Relaxed structures from a DFT study of interstitial Ag in Ge4SeS3 (P-1)

They can include metastable forms and reference structures, such as a clean host or a free molecule. Learned potentials proposed many of the starting structures, and made any amorphous part.

A periodic cell (AgGe32S24Se8, charge +2, atomic moments summing to 0.7 μB), relaxed in r2SCAN+rVV10 with forces of up to 0.13 eV/Å left:
65
Lattice="2.3529 -11.3034 -0.0003 -11.5463 -0.0593 -0.0006 -3.515 2.8268 -10.6645" pbc="T T T"
Ag -8.09 2.594 -10.597
Ge -1.063 -7.437 -9.408
Ge -10.35 -4.65 -9.38
Ge -4.548 -4.694 -9.372
Ge -8.045 -1.834 -9.444
Ge -2.233 -1.807 -9.446
Ge -11.431 1.008 -9.314
Ge -5.544 0.903 -9.241
Ge -7.062 -7.318 -9.101
S -12.736 -5.083 -9.064
S -4.626 -2.268 -9.126
S -10.427 -2.217 -9.114
S -13.8 0.576 -9.079
S -3.403 -7.973 -8.989
S -9.294 -7.864 -8.971
S -6.986 -5.017 -8.991
S -7.965 0.57 -8.949
S -4.019 -5.074 -7.018
S -9.872 -4.999 -6.984
S -5.052 0.506 -6.95
S -10.91 0.579 -7.004
Se -0.611 -7.816 -6.908
Se -7.528 -2.158 -6.95
Se -1.76 -2.161 -6.945
Se -6.374 -7.805 -6.792
Ge -1.645 -4.685 -6.695
Ge -10.783 -1.853 -6.746
Ge -4.97 -1.917 -6.75
Ge -2.685 0.955 -6.695
Ge -3.833 -7.438 -6.635
Ge -7.524 -4.641 -6.572
Ge -8.571 0.962 -6.597
Ge -9.723 -7.378 -6.546
Ge -9.827 -9.551 -4.052
Ge -8.834 -1.143 -4.085
Ge -3.007 -1.146 -4.106
Ge -4.105 -9.481 -4.008
Ge -1.958 -6.717 -3.954
Ge -11.206 -3.864 -4.009
Ge -5.415 -3.827 -3.987
Ge -7.718 -6.77 -3.938
Se -11.992 -0.771 -3.862
Se -11.013 -6.376 -3.751
Se -6.272 -0.715 -3.842
S -7.476 -9.18 -3.681
S -1.727 -9.129 -3.71
Se -5.236 -6.33 -3.709
S -8.81 -3.542 -3.745
S -3.022 -3.522 -3.696
S -4.594 -9.132 -1.652
S 1.249 -9.081 -1.666
S -9.083 -0.737 -1.661
S -2.999 -0.646 -1.731
S -8.136 -6.359 -1.578
S -2.354 -6.316 -1.596
S -6.026 -3.437 -1.619
S -0.133 -3.449 -1.627
Ge -1.061 -9.58 -1.455
Ge -8.37 -3.969 -1.366
Ge -6.511 -1.119 -1.404
Ge -6.938 -9.605 -1.336
Ge -10.486 -6.779 -1.268
Ge -2.507 -3.878 -1.333
Ge -0.169 -1.049 -1.332
Ge -4.711 -6.738 -1.249

A periodic cell (AgGe32S24Se8, charge +1), relaxed in r2SCAN+rVV10 with forces of up to 0.12 eV/Å left:
65
Lattice="2.3529 -11.3034 -0.0003 -11.5463 -0.0593 -0.0006 -3.515 2.8268 -10.6645" pbc="T T T"
Ge -4.623 -4.533 -9.635
Ge -12.523 -7.558 -9.486
Ge -2.264 -1.732 -9.468
Ge -6.845 -7.423 -9.448
Ge -10.185 -4.631 -9.428
Ge -8.046 -1.748 -9.429
Ge -11.468 1.013 -9.392
Ge -5.68 0.984 -9.385
S -12.578 -5.106 -9.297
S -3.385 -7.899 -9.241
S -9.216 -7.869 -9.119
S -6.953 -4.995 -9.135
S -10.403 -2.219 -9.105
S -4.653 -2.143 -9.135
S -13.863 0.614 -9.103
S -8.079 0.661 -9.082
S -3.887 -5.051 -7.302
Se -6.319 -7.763 -6.966
S -9.734 -5.046 -7.047
Ge -1.462 -4.647 -6.984
Se -1.752 -2.149 -6.988
S -10.937 0.611 -7.039
S -5.161 0.632 -7.022
Se -0.561 -7.777 -6.95
Ge -3.782 -7.439 -6.903
Se -7.538 -2.131 -6.947
Ge -9.583 -7.449 -6.754
Ge -7.362 -4.657 -6.746
Ge -10.786 -1.792 -6.74
Ge -5.032 -1.772 -6.733
Ge -8.563 1.011 -6.72
Ge -2.778 0.997 -6.733
Ag -3.022 -5.293 -4.918
Ge -9.871 -9.584 -4.008
Ge -4.105 -9.463 -3.987
Ge -7.716 -6.764 -3.956
Ge -11.135 -3.936 -3.957
Ge -8.906 -1.097 -3.989
Ge -3.131 -1.014 -3.944
Ge -1.637 -6.926 -3.75
Ge -5.519 -3.747 -3.803
Se -12.133 -0.814 -3.776
Se -6.376 -0.694 -3.769
S -7.502 -9.166 -3.692
Se -10.81 -6.474 -3.665
S -8.78 -3.508 -3.665
S -1.687 -9.224 -3.607
Se -5.243 -6.307 -3.643
S -3.138 -3.349 -3.417
S -4.588 -9.169 -1.62
S 1.251 -9.225 -1.614
S -8.03 -6.317 -1.571
S -0.022 -3.505 -1.583
S -9.262 -0.687 -1.617
S -3.503 -0.677 -1.568
S -2.232 -6.368 -1.485
S -5.939 -3.432 -1.482
Ge -6.987 -9.569 -1.335
Ge -8.308 -3.892 -1.277
Ge -11.638 -1.13 -1.277
Ge -1.123 -9.609 -1.198
Ge -4.646 -6.778 -1.171
Ge -5.925 -1.001 -1.249
Ge -10.326 -6.878 -1.142
Ge -2.347 -3.935 -1.065

A periodic cell (AgGe32S24Se8, charge +1), relaxed in r2SCAN+rVV10:
65
Lattice="2.3529 -11.3034 -0.0003 -11.5463 -0.0593 -0.0006 -3.515 2.8268 -10.6645" pbc="T T T"
Ge -2.319 -1.639 -9.566
Ge -4.582 -4.547 -9.519
Ge -12.558 -7.575 -9.437
Ge -6.856 -7.397 -9.438
Ge -10.132 -4.63 -9.389
Ge -8.01 -1.71 -9.409
Ge -11.496 1.051 -9.354
S -12.575 -5.106 -9.33
Ge -5.705 1.064 -9.318
S -9.224 -7.833 -9.08
S -3.409 -7.834 -9.095
S -6.943 -4.969 -9.121
S -10.358 -2.215 -9.11
S -4.673 -2.126 -9.107
S -13.892 0.692 -9.057
S -8.097 0.692 -9.045
S -3.979 -4.98 -7.193
Ge -1.636 -4.7 -7.134
Se -1.744 -2.123 -7.087
S -9.727 -5.019 -7.01
S -10.96 0.617 -7.014
S -5.181 0.683 -6.967
Se -6.338 -7.751 -6.943
Se -0.561 -7.72 -6.903
Se -7.528 -2.104 -6.923
Ge -3.826 -7.365 -6.752
Ge -9.578 -7.422 -6.708
Ge -7.349 -4.635 -6.74
Ge -10.794 -1.795 -6.743
Ge -5.033 -1.711 -6.684
Ge -8.592 1.02 -6.686
Ge -2.799 1.041 -6.667
Ag -1.532 -3.85 -4.811
Ge -4.142 -9.424 -3.984
Ge -7.619 -6.749 -3.972
Ge -9.909 -9.553 -3.949
Ge -1.782 -6.656 -3.94
Ge -5.45 -3.786 -3.852
Ge -8.925 -1.063 -3.933
Ge -3.224 -0.92 -3.815
S -7.517 -9.155 -3.675
S -1.751 -9.071 -3.672
Se -5.103 -6.302 -3.744
Ge -10.884 -4.032 -3.71
Se -12.2 -0.784 -3.707
Se -6.403 -0.663 -3.744
Se -10.782 -6.497 -3.637
S -8.654 -3.486 -3.583
S -3.202 -3.257 -3.246
S 1.178 -9.194 -1.573
S -4.599 -9.119 -1.608
S -7.962 -6.343 -1.575
S -2.233 -6.284 -1.56
S -9.285 -0.643 -1.575
S -5.881 -3.418 -1.493
S -3.591 -0.503 -1.487
S 0.068 -3.469 -1.433
Ge -7.002 -9.514 -1.322
Ge -1.261 -9.411 -1.29
Ge -4.628 -6.702 -1.254
Ge -8.187 -3.938 -1.175
Ge -11.648 -1.079 -1.223
Ge -5.98 -0.97 -1.226
Ge -10.305 -6.861 -1.138
Ge -2.295 -3.942 -0.901

A periodic cell (AgGe32S24Se8, charge -1), relaxed in r2SCAN+rVV10 with forces of up to 0.19 eV/Å left:
65
Lattice="2.3529 -11.3034 -0.0003 -11.5463 -0.0593 -0.0006 -3.515 2.8268 -10.6645" pbc="T T T"
Ge -6.765 -7.451 -9.522
Ge -12.56 -7.366 -9.462
Ge -4.662 -4.575 -9.386
Ge -7.963 -1.784 -9.413
Ge -2.206 -1.761 -9.369
Ge -11.313 0.892 -9.382
Ge -5.619 1.112 -9.408
S -9.101 -7.985 -9.17
Ge -10.369 -4.603 -9.24
S -10.373 -2.145 -9.156
S -7.999 0.665 -9.151
S -3.374 -7.773 -9.141
S -7.075 -5.105 -9.108
S -12.814 -4.972 -9.139
S -4.625 -2.124 -9.088
S -13.749 0.603 -9.097
S -4.068 -4.982 -7.071
S -10.823 0.591 -7.056
S -5.083 0.8 -7.056
Se -6.215 -7.851 -7.017
Se -0.409 -7.673 -6.996
S -10.27 -4.581 -6.895
Se -1.683 -2.113 -6.894
Se -7.532 -1.935 -6.934
Ge -9.36 -7.919 -6.813
Ge -3.757 -7.36 -6.774
Ge -1.594 -4.635 -6.754
Ge -8.468 0.895 -6.758
Ge -2.695 1.121 -6.761
Ge -8.143 -5.646 -6.703
Ge -10.618 -1.97 -6.741
Ge -5.03 -1.591 -6.739
Ag -6.334 -4.075 -5.985
Ge -9.888 -9.518 -4.001
Ge -4.103 -9.527 -4.008
Ge -1.891 -6.731 -3.987
Ge -8.856 -1.093 -4
Ge -3.077 -1.09 -3.962
Ge -7.619 -6.777 -3.93
Ge -11.112 -3.855 -3.944
Se -10.929 -6.392 -3.765
Se -6.319 -0.754 -3.765
S -7.508 -9.174 -3.671
S -1.722 -9.135 -3.72
Ge -5.224 -3.955 -3.743
Se -12.109 -0.745 -3.736
Se -5.128 -6.444 -3.612
S -8.748 -3.486 -3.638
S -2.911 -3.502 -3.59
S -4.547 -9.259 -1.619
S 1.175 -9.11 -1.62
S -8.083 -6.317 -1.594
S -2.258 -6.334 -1.562
S -0.008 -3.47 -1.562
S -9.23 -0.691 -1.615
S -3.47 -0.634 -1.595
S -5.803 -3.502 -1.515
Ge -6.957 -9.591 -1.306
Ge -1.219 -9.509 -1.347
Ge -10.47 -6.756 -1.271
Ge -8.233 -3.904 -1.28
Ge -2.372 -3.917 -1.214
Ge -11.601 -1.101 -1.239
Ge -5.844 -1.059 -1.241
Ge -4.59 -6.873 -1.075

A periodic cell (AgGe32S24Se8, charge -1), relaxed in r2SCAN+rVV10 with forces of up to 0.16 eV/Å left:
65
Lattice="2.3529 -11.3034 -0.0003 -11.5463 -0.0593 -0.0006 -3.515 2.8268 -10.6645" pbc="T T T"
Ag -6.5 0.62 -10.506
Ge -1.21 -7.579 -9.351
Ge -6.823 -7.438 -9.38
Ge -10.474 -4.613 -9.358
Ge -8.176 -1.687 -9.414
Ge -4.461 -4.663 -9.295
Ge -2.183 -1.935 -9.33
Ge -11.345 0.962 -9.306
Ge -4.623 1.424 -9.169
S -9.221 -7.908 -9.092
S -3.646 -7.529 -9.113
S -6.904 -5.008 -9.102
S -4.588 -2.184 -9.092
S -8.515 0.657 -9.065
S -12.824 -4.851 -9.033
S -10.52 -2.217 -9.044
S -13.787 0.446 -8.961
S -9.8 -5.043 -7.03
Se -7.541 -2.09 -6.967
Se -6.416 -7.759 -6.881
Se -0.568 -7.782 -6.883
S -4.066 -4.93 -6.918
S -10.998 0.616 -6.896
S -5.024 0.677 -6.926
Ge -3.881 -7.359 -6.785
Ge -7.42 -4.623 -6.768
Se -1.794 -2.112 -6.81
Ge -4.984 -1.765 -6.78
Ge -9.607 -7.439 -6.744
Ge -1.659 -4.653 -6.684
Ge -10.816 -1.799 -6.666
Ge -8.603 1.009 -6.702
Ge -2.661 0.986 -6.565
Ge -11.074 -3.94 -4.089
Ge -3.149 -1.088 -4.083
Ge -9.962 -9.531 -3.958
Ge -4.211 -9.45 -3.98
Ge -7.726 -6.77 -3.969
Ge -1.935 -6.731 -4.043
Ge -5.382 -3.858 -4.001
Ge -8.927 -1.11 -4.025
Se -10.968 -6.441 -3.752
Se -6.437 -0.691 -3.799
S -1.826 -9.111 -3.682
Se -5.218 -6.37 -3.716
S -8.726 -3.516 -3.726
S -2.988 -3.487 -3.743
Se -12.208 -0.765 -3.745
S -7.586 -9.169 -3.647
S -0.01 -3.539 -1.718
S -3.648 -0.559 -1.711
S -4.667 -9.156 -1.592
S 1.1 -9.124 -1.595
S -8.117 -6.324 -1.593
S -2.319 -6.328 -1.626
S -5.869 -3.462 -1.63
S -9.297 -0.71 -1.643
Ge -2.351 -3.965 -1.475
Ge -7.072 -9.59 -1.271
Ge -1.301 -9.452 -1.312
Ge -8.255 -3.89 -1.343
Ge -0.121 -1.139 -1.301
Ge -6.01 -1.021 -1.326
Ge -4.71 -6.736 -1.216
Ge 1.058 -6.705 -1.227

A periodic cell (AgGe32S24Se8, charge +1), relaxed in r2SCAN+rVV10:
65
Lattice="2.3529 -11.3034 -0.0003 -11.5463 -0.0593 -0.0006 -3.515 2.8268 -10.6645" pbc="T T T"
Ge -6.911 -7.328 -9.411
Ge -2.221 -1.886 -9.37
Ge -1.044 -7.591 -9.346
Ge -4.468 -4.63 -9.345
Ge -8.102 -1.578 -9.344
Ge -11.344 0.711 -9.297
Ge -5.687 1.04 -9.334
S -3.423 -7.868 -9.072
Ge -10.091 -5.287 -9.099
S -6.857 -4.935 -9.051
S -4.615 -2.228 -9.073
S -13.751 0.446 -9.066
S -9.332 -7.597 -9.031
S -12.496 -5.271 -9.01
S -10.53 -1.684 -8.96
S -8.054 0.796 -8.986
S -3.891 -5.035 -7.004
S -5.087 0.609 -6.999
Se -6.375 -7.693 -6.926
Se -1.761 -2.218 -6.873
Se -7.564 -2.068 -6.906
S -10.989 0.783 -6.883
Se -0.545 -7.9 -6.846
S -9.712 -4.992 -6.807
Ge -3.832 -7.425 -6.709
Ge -1.524 -4.739 -6.664
Ge -7.311 -4.581 -6.667
Ge -5.035 -1.781 -6.706
Ge -2.698 0.877 -6.687
Ge -9.595 -7.462 -6.572
Ge -8.587 1.106 -6.612
Ge -10.86 -1.657 -6.54
Ge -4.014 -9.571 -4.087
Ge -1.859 -6.831 -4.062
Ge -7.65 -6.746 -4.108
Ge -5.295 -3.859 -3.996
Ge -11.199 -3.85 -3.952
Ge -3.095 -1.122 -3.954
Ge -8.901 -0.987 -3.996
Ge -9.927 -9.523 -3.942
Se -10.956 -6.398 -3.765
Se -5.145 -6.401 -3.833
Se -6.348 -0.761 -3.792
S -1.663 -9.219 -3.67
S -7.536 -9.114 -3.676
S -8.818 -3.394 -3.746
Se -12.124 -0.754 -3.74
S -2.938 -3.524 -3.635
S -8.23 -6.17 -1.763
S -4.546 -9.232 -1.703
S -2.239 -6.37 -1.658
S -5.89 -3.477 -1.653
S 1.194 -9.136 -1.576
S -0.032 -3.489 -1.574
S -3.467 -0.71 -1.588
S -9.25 -0.629 -1.599
Ge -4.514 -6.887 -1.46
Ge -6.966 -9.53 -1.355
Ge -8.316 -3.751 -1.446
Ge -1.2 -9.599 -1.291
Ge 1.011 -6.718 -1.274
Ge -2.429 -3.931 -1.281
Ge -5.875 -1.062 -1.286
Ge -11.626 -1.116 -1.237
Ag -6.433 -6.212 -0.059

A periodic cell (AgGe32S24Se8, charge +3), relaxed in r2SCAN+rVV10:
65
Lattice="2.3529 -11.3034 -0.0003 -11.5463 -0.0593 -0.0006 -3.515 2.8268 -10.6645" pbc="T T T"
Ge -12.619 -7.377 -9.716
Ge -6.92 -7.342 -9.541
Ge -4.627 -4.532 -9.513
Ge -5.624 0.964 -9.489
Ge -10.297 -4.639 -9.389
Ge -13.702 -1.937 -9.435
Ge -7.98 -1.82 -9.401
Ge -11.296 0.977 -9.393
S -3.428 -7.858 -9.271
S -13.657 0.489 -9.172
S -9.19 -7.906 -9.077
S -12.7 -5.054 -9.107
S -6.983 -4.977 -9.08
S -10.372 -2.227 -9.084
S -4.596 -2.169 -9.11
S -7.973 0.617 -9.074
Se -0.433 -7.89 -7.24
Se -6.373 -7.789 -7.06
Ge -4.017 -7.265 -7.064
S -4.032 -4.985 -7.108
S -4.955 0.549 -7.14
S -9.79 -5.044 -7.015
S -10.821 0.578 -7.035
Se -1.706 -2.196 -6.916
Se -7.498 -2.126 -6.903
Ge -2.539 0.881 -6.862
Ge -9.569 -7.414 -6.682
Ge -1.625 -4.73 -6.723
Ge -7.429 -4.649 -6.655
Ge -10.715 -1.849 -6.713
Ge -4.956 -1.845 -6.717
Ge -8.456 0.967 -6.725
Ag -2.497 -8.586 -5.685
Ge -11.106 -3.884 -3.962
Ge -5.326 -3.839 -3.96
Ge -8.871 -1.127 -3.973
Ge -3.07 -1.09 -3.974
Ge -9.958 -9.569 -3.941
Ge -7.748 -6.754 -3.912
Ge -4.213 -9.531 -3.794
Ge -2.006 -6.662 -3.735
Se -11.039 -6.43 -3.724
Se -5.235 -6.368 -3.695
S -8.721 -3.522 -3.653
S -2.938 -3.491 -3.657
Se -12.116 -0.771 -3.69
Se -6.37 -0.693 -3.678
S -7.594 -9.162 -3.565
S -1.885 -9.086 -3.315
S 1.142 -9.138 -1.554
S -8.146 -6.342 -1.575
S -5.788 -3.524 -1.583
S -0.026 -3.508 -1.581
S -9.248 -0.706 -1.588
S -3.448 -0.732 -1.56
S -4.782 -9.113 -1.519
S -2.438 -6.241 -1.436
Ge -7.091 -9.637 -1.256
Ge -8.194 -3.909 -1.293
Ge -2.448 -3.802 -1.283
Ge -4.842 -6.655 -1.192
Ge 1.027 -6.704 -1.242
Ge -11.587 -1.181 -1.228
Ge -5.82 -1.132 -1.178
Ge -1.129 -9.711 -0.973

A periodic cell (AgGe32S24Se8, charge +2, atomic moments summing to 0.7 μB), relaxed in r2SCAN+rVV10:
65
Lattice="2.3529 -11.3034 -0.0003 -11.5463 -0.0593 -0.0006 -3.515 2.8268 -10.6645" pbc="T T T"
Ge -1.026 -7.591 -9.365
Ge -6.882 -7.32 -9.411
Ge -2.223 -1.881 -9.363
Ge -4.457 -4.629 -9.336
Ge -8.088 -1.575 -9.278
Ge -11.35 0.696 -9.304
Ge -5.671 1.02 -9.338
Ge -10.108 -5.252 -9.174
S -3.407 -7.88 -9.1
S -9.317 -7.55 -9.073
S -13.756 0.448 -9.069
S -12.481 -5.256 -9.047
S -6.825 -4.938 -9.011
S -4.605 -2.239 -9.047
S -8.049 0.78 -8.996
S -10.538 -1.694 -8.909
S -3.857 -5.064 -7.012
S -5.086 0.604 -6.991
Se -0.537 -7.886 -6.861
Se -6.363 -7.708 -6.937
S -9.726 -4.979 -6.876
Se -1.77 -2.224 -6.866
Se -7.551 -2.083 -6.883
S -11.003 0.791 -6.885
Ge -3.811 -7.459 -6.743
Ge -1.493 -4.74 -6.676
Ge -5.012 -1.785 -6.68
Ge -2.692 0.887 -6.689
Ge -9.588 -7.449 -6.629
Ge -7.327 -4.599 -6.648
Ge -8.6 1.096 -6.605
Ge -10.897 -1.638 -6.455
Ge -3.989 -9.598 -4.132
Ge -1.851 -6.841 -4.076
Ge -7.693 -6.747 -4.084
Ge -9.928 -9.515 -3.964
Ge -5.318 -3.846 -4.024
Ge -3.118 -1.102 -3.95
Ge -8.91 -0.99 -3.965
Se -5.177 -6.398 -3.857
Ge -11.234 -3.852 -3.933
Se -6.349 -0.779 -3.766
S -1.65 -9.22 -3.673
S -7.533 -9.115 -3.69
Se -10.969 -6.382 -3.704
S -8.851 -3.403 -3.728
Se -12.142 -0.746 -3.748
S -2.972 -3.51 -3.636
S -4.555 -9.243 -1.723
S -2.304 -6.362 -1.658
S -8.183 -6.197 -1.724
S -5.915 -3.504 -1.679
S 1.212 -9.145 -1.587
Ge -4.53 -6.94 -1.551
S -0.098 -3.48 -1.567
S -3.465 -0.717 -1.58
S -9.272 -0.627 -1.581
Ge -6.986 -9.529 -1.371
Ge -8.329 -3.774 -1.439
Ge -1.181 -9.599 -1.28
Ge -2.49 -3.917 -1.29
Ge -5.87 -1.075 -1.258
Ge 1.062 -6.742 -1.211
Ge -11.66 -1.102 -1.236
Ag -6.227 -6.045 -0.034

A periodic cell (AgGe72S54Se18, charge +2, atomic moments summing to 0.7 μB), relaxed in r2SCAN+rVV10:
145
Lattice="6.8548 8.5378 -10.6638 6.9353 8.5062 10.6651 10.3842 -8.4173 -10.6642" pbc="T T T"
Ge 14.342 1.329 -17.689
Ag 15.845 -0.12 -16.399
Ge 13.072 4.746 -14.662
Ge 18.827 4.77 -14.642
Se 14.37 -3.389 -14.352
Ge 14.142 -0.882 -14.399
Ge 16.427 1.925 -14.432
Se 13.212 2.218 -14.398
Se 18.95 2.242 -14.376
S 15.435 5.117 -14.333
S 21.19 5.157 -14.35
S 16.53 -0.478 -13.997
S 10.275 2.247 -12.282
S 12.571 5.08 -12.31
S 18.33 5.123 -12.284
S 11.428 -3.386 -12.243
S 13.642 -0.536 -12.106
S 15.999 2.365 -12.119
Ge 10.187 4.671 -12.017
Ge 15.935 4.788 -11.955
Ge 12.521 7.501 -11.956
Ge 11.256 -0.969 -11.939
Ge 13.609 1.917 -11.877
Ge 18.275 7.535 -11.945
Ge 10.464 -7.294 -9.588
Ge 9.294 -1.684 -9.452
Ge 8.183 3.876 -9.497
Ge 19.689 4.026 -9.452
Ge 21.974 6.87 -9.539
Ge 12.827 -4.522 -9.412
Ge 15.067 -1.637 -9.434
Ge 11.635 1.131 -9.364
Ge 17.395 1.184 -9.373
Ge 13.912 4.011 -9.419
Ge 10.563 6.763 -9.443
Ge 16.231 6.842 -9.394
S 21.858 9.32 -9.262
S 8.177 6.311 -9.247
S 10.414 9.193 -9.163
S 10.432 -4.915 -9.116
S 12.71 -2.112 -9.093
S 9.25 0.722 -9.065
S 15.023 0.772 -9.053
S 11.538 3.559 -9.092
S 17.325 3.599 -9.089
S 13.861 6.429 -9.062
S 19.634 6.454 -9.107
S 16.078 9.261 -9.131
S 5.365 6.228 -7.223
S 7.517 -4.901 -7.129
S 10.988 6.373 -7.063
Se 7.592 9.144 -7.15
Se 9.8 -2.12 -6.968
S 6.372 0.69 -7.041
S 12.16 0.701 -7.017
Se 8.619 3.567 -6.988
S 16.797 6.403 -7.03
Se 13.209 9.277 -6.978
Se 18.894 9.325 -7.047
Se 14.405 3.615 -6.944
Ge 7.779 6.581 -6.92
Ge 9.924 -4.638 -6.759
Ge 6.511 -1.711 -6.752
Ge 5.396 3.842 -6.789
Ge 10.069 9.593 -6.8
Ge 12.31 -1.71 -6.729
Ge 8.735 1.039 -6.706
Ge 14.525 1.084 -6.688
Ge 11.133 3.966 -6.733
Ge 16.923 3.994 -6.722
Ge 13.351 6.757 -6.7
Ge 19.153 6.783 -6.745
Ge 15.709 9.671 -6.746
Ge 8.43 -1.017 -3.989
Ge 14.194 -0.974 -3.985
Ge 5.03 1.886 -4.004
Ge 10.797 1.901 -4.005
Ge 16.574 1.945 -4.008
Ge 13.021 4.686 -3.981
Ge 9.598 7.555 -3.958
Ge 15.412 7.583 -4.012
Ge 11.832 10.331 -3.98
Ge 17.631 10.351 -3.968
Ge 14.238 13.234 -4.027
Ge 7.241 4.683 -3.933
Ge 18.793 4.73 -3.934
Se 5.173 -0.638 -3.771
Se 10.936 -0.623 -3.757
Se 16.703 -0.579 -3.766
Se 9.757 5.033 -3.754
Se 15.535 5.065 -3.754
Se 14.352 10.711 -3.778
S 7.386 2.274 -3.69
S 13.159 2.282 -3.699
S 18.935 2.325 -3.678
S 11.967 7.929 -3.694
S 17.778 7.95 -3.657
S 16.605 13.6 -3.702
S 14.892 7.899 -1.656
S 13.731 13.547 -1.665
S 2.255 -0.634 -1.642
S 8.029 -0.595 -1.627
S 13.784 -0.559 -1.623
S 4.529 2.179 -1.636
S 10.294 2.229 -1.637
S 16.058 2.262 -1.649
S 12.609 5.087 -1.61
S 9.198 7.853 -1.567
S 11.452 10.735 -1.611
S 6.877 4.977 -1.541
Ge 13.674 1.865 -1.353
Ge 2.151 1.775 -1.34
Ge 7.911 1.823 -1.337
Ge 10.24 4.644 -1.273
Ge 15.997 4.671 -1.278
Ge 12.511 7.507 -1.338
Ge 14.836 10.307 -1.297
Ge 11.353 13.154 -1.344
Ge 13.683 15.957 -1.304
Ge 4.487 4.576 -1.215
Ge 9.097 10.28 -1.23
Ge 6.895 7.346 -1.001
Ge 11.553 1.204 1.102
Ge 13.901 4.042 1.15
Ge 5.917 1.119 1.187
Ge 10.501 6.801 1.207
Ge 8.221 3.91 1.263
Ge 12.808 9.577 1.252
S 11.54 3.611 1.54
S 8.131 6.336 1.542
S 13.848 6.432 1.529
S 12.728 11.992 1.518
S 5.839 3.53 1.568
S 10.422 9.213 1.579
S 2.986 3.452 3.6
S 8.719 3.53 3.63
S 7.554 9.16 3.631
Se 5.195 6.37 3.693
Se 10.941 6.415 3.696
Se 9.804 12.056 3.69
Ge 5.341 3.849 3.931
Ge 11.082 3.898 3.932
Ge 7.694 6.764 3.922
Ge 9.918 9.532 3.943
Ge 9.604 7.467 6.66

A periodic cell (AgGe72S54Se18, charge +1), relaxed in r2SCAN+rVV10:
145
Lattice="6.8548 8.5378 -10.6638 6.9353 8.5062 10.6651 10.3842 -8.4173 -10.6642" pbc="T T T"
Ge 14.323 1.354 -17.644
Ag 15.8 -0.167 -16.407
Ge 13.071 4.747 -14.643
Ge 18.825 4.769 -14.632
Se 14.377 -3.39 -14.361
Ge 14.114 -0.873 -14.374
Ge 16.417 1.926 -14.427
Se 13.218 2.215 -14.405
Se 18.949 2.239 -14.381
S 21.198 5.139 -14.353
S 15.439 5.109 -14.331
S 16.517 -0.471 -14.005
S 10.29 2.245 -12.275
S 12.579 5.076 -12.284
S 18.34 5.111 -12.265
S 11.446 -3.394 -12.247
S 13.642 -0.535 -12.067
S 16.01 2.359 -12.103
Ge 10.191 4.67 -12.006
Ge 12.522 7.499 -11.956
Ge 11.254 -0.973 -11.936
Ge 13.611 1.92 -11.873
Ge 15.937 4.78 -11.946
Ge 18.28 7.524 -11.944
Ge 10.455 -7.288 -9.569
Ge 21.953 6.891 -9.554
Ge 8.184 3.876 -9.482
Ge 12.811 -4.507 -9.385
Ge 9.286 -1.681 -9.439
Ge 15.042 -1.617 -9.437
Ge 11.623 1.138 -9.359
Ge 17.372 1.205 -9.377
Ge 13.906 4.017 -9.42
Ge 19.674 4.041 -9.442
Ge 10.569 6.771 -9.435
Ge 16.23 6.846 -9.384
S 8.182 6.314 -9.253
S 21.84 9.333 -9.225
S 10.411 -4.908 -9.107
S 12.678 -2.092 -9.075
S 9.236 0.726 -9.079
S 14.991 0.793 -9.057
S 11.528 3.566 -9.091
S 17.299 3.624 -9.079
S 13.854 6.434 -9.08
S 19.611 6.47 -9.113
S 10.396 9.202 -9.143
S 16.065 9.272 -9.126
S 5.368 6.228 -7.237
S 7.497 -4.873 -7.102
Se 7.56 9.15 -7.118
Se 15.546 -2.024 -6.957
S 6.368 0.706 -7.033
S 12.138 0.72 -7.008
Se 8.618 3.574 -6.967
S 10.988 6.38 -7.045
S 16.788 6.436 -7.016
Se 13.196 9.284 -6.968
Se 18.873 9.344 -7.029
Se 9.768 -2.107 -6.944
Se 14.391 3.635 -6.941
Ge 7.781 6.585 -6.926
Ge 5.394 3.852 -6.781
Ge 10.036 9.607 -6.779
Ge 9.91 -4.632 -6.741
Ge 6.488 -1.692 -6.737
Ge 12.28 -1.691 -6.71
Ge 8.738 1.043 -6.713
Ge 14.51 1.102 -6.691
Ge 11.129 3.976 -6.731
Ge 16.905 4.027 -6.714
Ge 13.355 6.76 -6.715
Ge 19.15 6.8 -6.742
Ge 15.693 9.686 -6.744
Ge 8.446 -1.028 -3.991
Ge 14.21 -0.993 -3.988
Ge 5.029 1.887 -3.992
Ge 10.801 1.896 -4
Ge 16.577 1.936 -4.001
Ge 13.034 4.664 -3.988
Ge 9.594 7.553 -3.952
Ge 15.403 7.58 -3.997
Ge 11.837 10.318 -3.975
Ge 17.639 10.34 -3.963
Ge 14.233 13.226 -4.011
Ge 7.257 4.661 -3.939
Ge 18.806 4.71 -3.943
Se 5.184 -0.645 -3.778
Se 10.953 -0.631 -3.767
Se 16.721 -0.596 -3.779
Se 9.77 5.026 -3.76
Se 15.543 5.053 -3.764
Se 14.355 10.699 -3.773
S 7.396 2.253 -3.699
S 13.173 2.259 -3.71
S 18.946 2.304 -3.688
S 11.97 7.914 -3.697
S 17.774 7.94 -3.663
S 16.607 13.586 -3.695
S 2.271 -0.638 -1.639
S 8.037 -0.6 -1.63
S 13.798 -0.571 -1.623
S 4.545 2.176 -1.617
S 10.31 2.221 -1.626
S 16.077 2.256 -1.634
S 12.625 5.08 -1.619
S 9.199 7.849 -1.557
S 14.899 7.895 -1.634
S 11.46 10.727 -1.608
S 13.74 13.544 -1.645
S 6.891 4.983 -1.55
Ge 13.687 1.855 -1.352
Ge 2.156 1.776 -1.341
Ge 7.92 1.819 -1.338
Ge 10.252 4.635 -1.276
Ge 16.009 4.667 -1.277
Ge 12.511 7.504 -1.337
Ge 14.842 10.308 -1.29
Ge 11.356 13.148 -1.343
Ge 13.689 15.958 -1.301
Ge 4.497 4.577 -1.225
Ge 9.093 10.279 -1.241
Ge 6.88 7.356 -1.018
Ge 11.55 1.212 1.118
Ge 5.902 1.128 1.191
Ge 13.888 4.047 1.17
Ge 10.47 6.816 1.209
Ge 8.194 3.935 1.267
Ge 12.794 9.585 1.258
S 11.517 3.62 1.534
S 8.092 6.364 1.549
S 13.83 6.438 1.545
S 12.72 11.995 1.524
S 5.809 3.543 1.562
S 10.399 9.228 1.564
S 2.956 3.47 3.632
S 8.699 3.547 3.635
S 7.536 9.194 3.636
Se 10.919 6.431 3.705
Se 9.798 12.082 3.707
Ge 5.322 3.865 3.931
Ge 11.068 3.909 3.93
Ge 7.662 6.797 3.928
Ge 9.91 9.546 3.936
Ge 9.615 7.455 6.663
